## amorphous La53Zr40Ta7 oxide
r2SCAN+rVV10 results
remark: a learned potential made the glass
ε∞: 4.38
total static dielectric constant: 25.6